DFT results

## Zr2Ti3RuN6 (C2/m), (010) surface, 13.8 Å film
SG4 results
density of states within about 0.2 eV of the Fermi level: 0.695 states/eV per atom

## tin tungsten molybdenum sulfide SnW2MoS8 (Pmm2), As-on-S substitution (next to 1 Mo and 2 W), 1 in every 16 substituted
rev-vdW-DF2 results
density of states within about 0.4 eV of the Fermi level: 0.341 states/eV per atom

## Y3Pt2AgIn3 (P31m), neutral In interstitial, 27-atom cell
DFT (PBEsol) results
density of states within about 0.4 eV of the Fermi level: 0.423 states/eV per atom

## V2Pd3Au3 intermetallic (Fmmm)
DFT (PBEsol) results
formation energy: -0.09 eV per atom

## calcium gold antimonide Ca4Au3Sb (I4/mmm)
r2SCAN+D3(BJ)-ATM+SOC results
density of states within about 0.4 eV of the Fermi level: 0.402 states/eV per atom

## Sc3Si5 (P31m)
r2SCAN+SOC results
density of states within about 0.4 eV of the Fermi level: 0.346 states/eV per atom

## NbSn5 intermetallic (Pmma), neutral Sn vacancy (8-fold site), tin-rich, 24 atoms/cell
HSE06 hybrid DFT results
remark: doubtful: it includes the strain energy of another functional's geometry
formation energy: 1.23 eV

## titanium sulfide TiS2 (I41/amd), C-on-S substitution, 1 in every 16 substituted
DFT-LDA results
remark: doubtful: it includes the strain energy of another functional's geometry
substitution energy: 4.91 eV

## YPdBC, (100) surface slab, film thickness ~9 Å, plane indexed on the ordered lattice, Pt replacing the outermost Pd atoms
r2SCAN meta-GGA results
work function: 3.84 eV

## Sr2P2O7 (C2/m), (110)-oriented surface, d_slab = 5.7 Å
DFT (PBEsol) results
ionization energy: 5.41 eV

## dittmarite-type KH2MnPO5, (100)-oriented surface, d_slab = 11.3 Å
LDA+U results
remark: not the ground state
largest spin moment on one atom: 4.677 μB

## WMo3Se4Te4 (Pmm2), Fe-on-Mo substitution (site 3 of 3), 1 in every 6 substituted
r2SCAN meta-GGA results
remark: doubtful: it includes the strain energy of another functional's geometry
substitution energy: 2.21 eV